{"compound": "rhombohedral In2NP", "space_group": "R-3m", "method": "rev-vdW-DF2", "DOS within ~0.2 eV of E_F [states/eV per atom]": 0.310}
{"compound": "trigonal Ba2LaFe3O9", "space_group": "P-3m1", "system": "-2% uniaxial deformation along [11-20]", "method": "LDA", "DOS within ~0.4 eV of E_F [states/eV per atom]": 0.342, "DOS spin polarization near E_F [%]": -48.86, "largest atomic spin magnetic moment [μB]": 2.582, "strain energy per atom [meV atom⁻¹]": 4.334, "tension-positive uniaxial stress [GPa]": -6.037}